Calculations on Ti4CN3 (010) in P2/c, monoclinic (12.0 Å thick) with DFT-HSE06 yield a vacuum work function of 2.85 eV.

Calculations on YNiAl5 in P4/mmm with DFT-HSE06 yield a density of states N(E) averaged over approximately EF ± 0.4 eV of 0.268 states/eV per atom.

With DFT-HSE06, we obtain for the (001) surface of PbTe2 in Pnnm (11.8 Å film) a calculated minimum direct band gap of 0.558 eV.

With DFT-PBEsol, we obtain for IrGe4 in Ccce, orthorhombic a calculated E_gap of 0.00 eV.

Calculations on Cu substituting for Ni in TiNiSb in F-43m (1 in 8) with PET-OMat-S (machine-learned potential) yield a substitutional energy of 1.48 eV.

Calculations on Cu5NiSn2 in Pmm2, orthorhombic with DFT-r2SCAN yield a D_calc of 9.276 g/cm³, an average nearest-neighbor distance ⟨dNN⟩ of 2.604 angstrom, an a of 4.306 angstrom, a unit-cell parameter b of 5.356 angstrom, a c lattice constant of 4.764 angstrom and an average bond length from Cu to its 12 closest atoms of 2.686 angstrom.

Calculations on the (010) surface of In2AlBSb4 in Cm (4.3 Å film) with PET-OMAD-S (machine-learned potential) yield a surface energy per unit area of 0.37 J m⁻².

Calculations on Sc2Ni2Se7 in Fd-3m, cubic with vdW-DF (remark: doubtful: it includes the strain energy of another functional's geometry) yield a formation enthalpy of -0.78 eV/atom.

Calculations on a neutral oxygen interstitial in Ag2IrF6 in P-31m, trigonal (27-atom supercell, elemental reference states) with DFT-PBEsol (remark: doubtful: the cell isn't fully relaxed) yield a defect formation enthalpy ΔHf of -0.35 eV.

Calculations on Hg substituting for Al in MoSi2-type Au2Al in I4/mmm (1 in 9) with DFT-HSE06 yield a density of states N(E) averaged over approximately EF ± 0.4 eV of 0.212 states/eV per atom.

With DFT-r2SCAN, we obtain for Pb substituting for Tl in TlTe in C2/c (1 in 16) an a of 14.59 angstrom, a unit-cell parameter b of 13.21 angstrom, a c lattice constant of 6.195 angstrom, an average bond length at the dopant site (10 nearest neighbors) of 3.551 angstrom and a per-atom volume change ΔV/V0 of 0.492 %.

With DFT-r2SCAN, we obtain for a neutral Mo-on-Ru antisite in Mo5RuIrAl in Pmm2 (32-atom cell) a density of states N(E) averaged over approximately EF ± 0.4 eV of 0.623 states/eV per atom.